Simulation summary

We ran r2SCAN on Cu at the Σ11 (113)[1-10] symmetric tilt grain boundary in fcc Al (substituting on the most open Al site, one solute atom per 0.93 nm²) (remark: this method missed its lab check) and found that its impurity segregation energy with respect to the substitutional position in bulk Al (negative = attractive) is 0.18 eV.